Within DD-RSH-CAM, B on the Si site (B_Si) in 4H-silicon carbide (P6₃mc) (substitutional site 2b, coordination number 4 with C ligands, mean bond length at the site 1.89 Å) is found to have a displacement of the B atom from the lattice site (charge 0) of 0.30 Å.
The recoil ejection of MoH from the surface of H-modified Mo(110) (4.8 H nm⁻² added to the bare surface) (whole MoH group kicked away from the surface along its normal, ligands shared with neighbours included, 10 Mo-Mo, 1 Mo-H and 2 H-Mo surface bonds, Mo 1.10 Å below the topmost atom, 0.84 nm² slab cell at 0 K) was studied in RPBE on r2SCAN geometries (remark: the same calculation in r2SCAN missed its lab check on differences between elements' cohesive energies), where its frozen-atom removal energy (to take neutral MoH far away with every atom frozen) equals 7.97 eV.
Within DD-PBE0 on HSE06 geometries, C on the O site (C_O) in tetragonal rutile tin dioxide (charge +3, spin 1/2, about C1 symmetry, nucleus: O with 3 Sn at 2.04 to 2.06 Å, 2.67 Å from the atom with the most spin) (remark: this charge is never the stable one; a lower, rearranged state exists) is found to have an isotropic ¹⁷O hyperfine coupling a of -19.9 MHz, an axial ¹⁷O hyperfine coupling b (A∥ = a + 2b) of -8.50 MHz, a quadrupole coupling eQVzz/h of ¹⁷O of 6.71 MHz and a net spin on the atom (in its Voronoi cell) of 0.050 electrons.
The metal atom (of those within 4 Å) whose 1s level changes most at interstitial H (charge +1) in a-In-Ga-O (cation ratio In:Ga = 1:2) was studied in HSE06 on r2SCAN geometries (remark: such values missed their lab check, which had only other elements; a learned potential made the glass; some sites aren't minima in HSE06; some sites include a lasting rearrangement of the glass), where its size of the quadrupole coupling C_Q of ¹¹⁵In (mean over 11 sites where that is In) equals 253 MHz, its size of the quadrupole coupling C_Q of ¹¹⁵In (lowest of 11 sites where that is In) equals 154 MHz, its size of the quadrupole coupling C_Q of ¹¹⁵In (highest of 11 sites where that is In) equals 445 MHz, its scatter (1σ) of the size of the quadrupole coupling C_Q of ¹¹⁵In (over 11 sites where that is In) equals 90 MHz, its size of the quadrupole coupling C_Q of ¹¹⁵In (mean over the 3 sites where it's bonded to 5 O) equals 218 MHz and its size of the quadrupole coupling C_Q of ¹¹⁵In (mean over the 7 sites where it's bonded to 6 O) equals 264 MHz.
Within rev-vdW-DF2, the band of the antisymmetric C-H stretch of CH2 bonded to two C (one mode per cell) at the reacting site before the step O-H* + O-Ru(EtCp)* → (O)2Ru* + EtCpH (earlier: Ru(EtCp)(dmpd) binds at O-H and loses dmpd as Hdmpd; dmpd = 2,4-dimethylpentadienyl) on a-SiO₂ terminated by OH at an areal density of 4.1 nm⁻² (cell area 1.5 nm²) (remark: such values missed their lab check in r2SCAN+rVV10; one small patch, and a learned potential made the glass) is found to have a harmonic wavenumber of 2962 cm-1.
the reaction (CH3)3CNH2* → CH3C(CH2)(CH3)NH2* + H* on Ru(0001) precovered with 1.3 PhEt per nm² (1.59 nm² cell, PhEt: ethylbenzene) was studied in harmonic transition-state theory on rev-vdW-DF2 (remark: this method missed its lab check on clean surfaces' barriers; any barrier to entering the layer is left out; may be too fast, as any rise to the separated fragments isn't counted), where its log10 of the reaction probability per collision from the gas (300 °C, if the layer doesn't block it) equals -0.1.
An O atom (bonded to 1 In, 1 Ga and 1 Zn; 2.81 Å from the defect) at an O vacancy holding one H (charge -1; as H on metal; the missing O was bonded to 2 In and 2 Zn; nearest metals Zn at 1.7 Å, In at 1.9 Å, Zn at 2.2 Å, In at 2.4 Å and Zn at 3.3 Å) in amorphous indium gallium zinc oxide with an atomic ratio of In:Ga:Zn = 3:1:1 was studied in LAK on r2SCAN geometries (remark: such values missed their lab check; a learned potential made the glass; it may ionize in a larger cell; metals trap two of the electrons, and in HSE06 such forms are almost never as stable as charge +1; the sign means little, as η is near 1), where its quadrupole coupling C_Q of ¹⁷O equals 2.80 MHz.
Within PBE0-D3(BJ)//ωB97X-D3(BJ), the reaction of Ta(OH)₃F₂ with H₂O to form Ta(OH)₄F and HF in the gas phase (remark: the same calculation in ωB97M-V missed its lab check on transition metals' reaction enthalpies) is found to have a reaction enthalpy at 298 K of 37.0 kJ/mol.
Within HSE06 on r2SCAN geometries, a Ga atom (bonded to 5 O; to 6 O without the defect; 2.27 Å from the defect) at an O vacancy (charge +2; the missing O was bonded to 2 In and 1 Ga; nearest metals In at 2.3 Å, Ga at 2.3 Å, In at 2.4 Å, Ga at 3.2 Å and In at 3.4 Å) in a-In-Ga-O (cation ratio In:Ga = 3:1) (remark: such values missed their lab check; a learned potential made the glass; includes a lasting rearrangement of the glass) is found to have a quadrupole coupling C_Q of ⁷¹Ga of -24.0 MHz.
An In atom (bonded to 5 O at 2.11 to 2.17 Å) in a-In-Zn-O (cation ratio In:Zn = 1:2) (pristine structure from quench run 3) was studied in DFT-r2SCAN (remark: such values missed their lab check, which had only other elements; a learned potential made the glass), where its quadrupole coupling C_Q of ¹¹⁵In equals 213 MHz and its field-gradient asymmetry η equals 0.52.
Within r2SCAN on r2SCAN+rVV10 geometries, reacted ZnMe2 (split into CH3Zn (on Ge) and CH3 (on Si)) on Si0.5Ge0.5(100)-(2×1), with one H on each dimer atom (coverage 0.82 per nm²) (remark: one random arrangement of the alloy; other products may be lower) is found to have a shift of the vacuum level by the adsorbate (relative to the adsorbate-free surface) of -0.30 eV.
Within r2SCAN+rVV10, the band of the antisymmetric deformation of CH3 bonded to Si (6 modes per cell) at the reacting site after the step O-H* + SiMe3(NMe2) → O-SiMe3* + HNMe2 on hydroxyl-terminated bixbyite Y₂O₃(111) with 3.1 bridging OH groups per square nanometer (cell area 1.9 nm²) (remark: not checked against measurements; the product may have lower forms) is found to have an infrared intensity (per cell, field normal to the surface) of 7.7 km/mol.
Within DFT-r2SCAN, Cu on In's site in zinc-blende InP (F-43m) (net spin 1 μB at charge -1 and 0 μB at charge -2) is found to have a mass-weighted displacement ΔQ between the charge states (-1/-2) of 1.84 amu^½ Å and a largest displacement of an atom between the charge states (-1/-2) of 0.06 Å.
a short-circuited W(110)/wurtzite Al₀.₆₇Sc₀.₃₃N(0001)/W(110) capacitor (8 cation planes thick, ordered alloy with zigzag chains of the rarer cation, bcc W strained to fit the film, abrupt single-domain model, with 2/3 N added for each outermost cation at its top interface, polarized away from the top interface, at the interface that the polarization points toward) was studied in r2SCAN+rVV10 (remark: not checked against measurements; an electrode reconstructed), where its distance from the film's outermost cations to the electrode's first plane equals 2.61 Å, its buckling of the electrode's first plane equals 0.36 Å, its Bader charge of the nearer half of the electrode equals -3.58 e/nm², its mean Bader charge of the film's outermost N equals -2.21 e and its greatest height of the film's N beyond its outermost cations equals -0.27 Å.
Within rev-vdW-DF2, an ordered monolayer of the aminosilane C15H36N2Si (O-H* + R-SiMe2(NMe2) → O-SiMe2R* + HNMe2, R = 11-aminoundecyl) on β-Si₃N₄(0001) surface bearing 6.0 OH and 6.0 NH per square nanometer (2 molecules/nm², 1 per cell) (remark: this kind of calculation missed its lab check) is found to have a monolayer thickness (from the uncoated surface's top atom to the molecules', not counting H) of 7.8 Å.
the reaction CHCHCCHCHC* → CHCCHCHC* + CH* on Pt(111) was studied in harmonic transition-state theory on r2SCAN+rVV10//rev-vdW-DF2 (remark: the same calculation in rev-vdW-DF2 missed its lab check on barriers), where its log10 of the forward rate constant in s⁻¹ (200 °C) equals 3.3, its log10 of the forward rate constant in s⁻¹ (300 °C) equals 5.0, its log10 of the forward rate constant in s⁻¹ (400 °C) equals 6.2 and its log10 of the backward rate constant in s⁻¹ (300 °C, per site at unit coverages) equals 1.2.
one Sr atom on defect-free freestanding single-layer GaSe (transition state for permeation through the layer) was studied in r2SCAN+rVV10, where its deformation energy of the sheet equals 3.97 eV.
the surface step Si₂H₆* + Cl* → SiH₃SiH₂* + HCl* on the Ni/Si-terminated NiSi(111) surface at a preadsorbed Cl coverage of 6.9 nm⁻² (surface cell area 1.16 nm²) was studied in RPBE//rev-vdW-DF2 (remark: the surface itself rearranges; it binds differently on the clean surface), where its energy of the transition state less that on the clean surface, both relative to the gas equals 1.44 eV.
Within HSE06 ΔSCF, a Si atom (bonded to 4 O at 1.58 to 1.69 Å; 2.6 Å from the defect's centre; 0.9 Å into the amorphous SiO2 from the interface) at an O vacancy (charge +2; 0.4 Å into the orthorhombic Hf0.5Zr0.5O2 from the interface) in a stack of orthorhombic Hf0.5Zr0.5O2(100) on amorphous SiO2 (remark: atoms' shifts narrowly missed their lab check; one small model of the interface; the alloy is an ordered stand-in; the frozen core made Si's shifts 12% too large in test molecules) is found to have a core-level Si 2p binding-energy shift (relative to the same atom without the defect) of 0.82 eV.
The etch step (*Si)(*SiH)2Si• + NF3(g) → (*Si)(*SiH)2SiF + NF2(g) (the dangling bond taking F from NF3) on Si(110), with one H on each top Si atom (1.25 nm² cell) was studied in HSE06-D3(BJ)//r2SCAN+rVV10 (remark: its k-points omit Γ, so the gap may be too wide), where its lowest unoccupied level of the slab (after the step, with any gaseous product gone, relative to vacuum) equals -3.18 eV.
Within r2SCAN+rVV10//rev-vdW-DF2, the reaction Ru(tmm)(CO)3* → Ru(CH2C(CH)CH2)(CO)3* + H* on Al-terminated RuAl(100) precovered with 3.1 CH3CH(CH2)CH3 per nm² (1.61 nm² cell, tmm: trimethylenemethane) (remark: the same calculation in rev-vdW-DF2 missed its lab check on clean surfaces' barriers) is found to have an activation barrier from the adsorbed reactant of 1.56 eV, an energy of the transition state relative to the gas-phase reactant of 0.48 eV and an energy of the transition state less that on the clean surface, both relative to the gas of 0.68 eV.
Within HSE06 ΔSCF on r2SCAN geometries, a Ga atom (neighbours O at 1.81, 1.83 and 1.85 Å; H at 1.67 Å; nearest metal Ga at 2.83 Å; 1.67 Å from the defect) at an O vacancy holding two H (charge +2; as one H on metal and a hydroxyl; the missing O was bonded to 3 Ga; nearest metals Ga at 1.8 Å, Ga at 1.8 Å, Ga at 2.5 Å, Ga at 3.3 Å and Ga at 3.4 Å) in a-Ga-Zn-O (cation ratio Ga:Zn = 5:1) (remark: not checked against measurements; a learned potential made the glass; without the cell's charged background, about 0.2 eV higher per unit of positive charge) is found to have a core-level Ga 2p binding-energy shift (relative to its element's mean in the defect-free film) of 0.82 eV.
A freestanding 3.21-nm-thick (001)-oriented thin film of tetragonal titanium trialuminide (Al₃Ti) (I4/mmm) (D0₂₂ structure, 15 atomic layers, Al-terminated on both faces, 300 K, current along [110]) was studied in DFT-r2SCAN (remark: not checked against measurements), where its ballistic conductance per width equals 15.6 G₀/nm, its ballistic conductance per cross-sectional area equals 0.378 ×10¹⁵ S/m², its ratio to the bulk's ballistic conductance per area equals 0.765 and its ratio to the bulk's conductivity (at the same constant relaxation time) equals 0.600.
Within r2SCAN+rVV10, the reaction O-Ti(OiPr)3* + H2O → O-Ti(OH)(OiPr)2* + iPrOH (co-reactant's ligand exchange; following O-H* + Ti(OiPr)4 → O-Ti(OiPr)3* + iPrOH; the grafted Ti is bonded to two O of the surface) on monoclinic HfO₂(1̄11) with hydroxyl coverages of 2.3 OH/nm² (terminal) and 2.3 OH/nm² (bridging) (1.31 nm² surface cell) is found to have a length of the new Ti-O bond in the product of 1.98 Å.